Simulation summary

With r²SCAN+rVV10, we obtain for the 180° polarization domain wall on the (010) plane of orthorhombic Hf<sub>0.750</sub>Zr<sub>0.250</sub>O<sub>2</sub> (space group No. 29, Pca2_1) (opposite tetragonal pattern on the two sides, polar layers in registry, local Pbca structure, one random alloy configuration, 168-site supercell) (remark: not checked against measurements) a mean domain wall migration barrier (flat wall, one step, oxygen staying in its cation tetrahedron) of 636 mJ/m².